DFT results

Crystal & Space group & Case & measured & Functional & Remark & Result \\
\hline
orthorhombic Fe$_3$PtPd$_4$ & No. 47 & - & - & PET-OMat-S (machine-learned potential) & - & lowest zone-center optical phonon frequency (negative if imaginary) 55.96 cm⁻¹ \\
CrB-type WB & - & -1.2% (001) biaxial strain & WB (oC8, Cmcm): a = 3.19 Å (on the paper's own axes); unstrained WB (β, Cmcm): density 16 g/cm³ & r2SCAN & - & a-axis length 3.124 Å; lattice constant b 8.349 Å; c-axis length 3.130 Å; calculated density 15.84 g/cc; average nearest-neighbour interatomic distance 2.096 Å; shortest center-to-vertex distance in the W coordination polyhedron 2.316 Å \\
C3H9ClSn & P21/m & at 2 GPa & - & HSE06+D3 & doubtful & direction-averaged hole mass m$_h$ (harmonic mean) 2.352 m₀ \\
Pt7LiCu4 & Pmm2 & - & - & PBEsol & - & average DOS within approximately ±0.4 eV of the Fermi level 0.723 states/eV per atom \\
orthorhombic TiNbAl$_6$ & No. 65 & - & - & PBEsol & - & elastic-constant Debye temperature T$_D$ 660.6 K \\
triclinic InPd$_4$BiSb$_2$ & No. 1 & - & - & PBEsol+DMFT & - & largest local d moment surviving at long times in the paramagnet 0.018 μB; largest unscreened (instantaneous) d-shell local moment 0.714 μB; QP mass enhancement 1.014 \\
orthorhombic Zr$_3$Bi$_2$P & No. 63 & - & - & r2SCAN & - & average DOS within approximately ±0.4 eV of the Fermi level 0.507 states/eV per atom; polycrystalline shear modulus in the Voigt-Reuss-Hill approximation 64.84 GPa; VRH-averaged elastic modulus E 161.6 GPa; Poisson's ratio (Hill) 0.246; longitudinal sound velocity v$_l$ (polycrystalline) 4.674 km/s; polycrystalline shear wave velocity 2.713 km/s \\
CaK2Se2 & P-3m1 & - & - & PBEsol & doubtful & direction-averaged hole mass m$_h$ (harmonic mean) 2.316 m₀ \\
ZrSnPtS6 & P3m1 & +0.5% biaxial strain in the (0001) plane & - & ωB97X & - & calculated minimum direct band gap 6.503 eV \\
Si2HCl5 & P21/c & +3.6% uniaxial strain along [001] & - & r2SCAN+D3(BJ) & - & direction-averaged hole mass m$_h$ (harmonic mean) 2.890 m₀ \\
tetragonal Sc$_4$RhCo$_3$ & No. 123 & - & - & r2SCAN & - & average DOS within approximately ±0.2 eV of the Fermi level 0.423 states/eV per atom \\
CsRbNa2SeS & Pmm2 & - & - & r2SCAN & - & calculated bandgap 2.71 eV \\